Formula & Space group & Method & Magnetization M [Bohr magnetons per atom] \\
\hline
orthorhombic YSbS$_3$ & Pnma, #62 & HSE06+D3 & 0.00 \\
rhombohedral AuGe$_5$Te$_4$ & R-3m, #166 & r²SCAN & 0.00 \\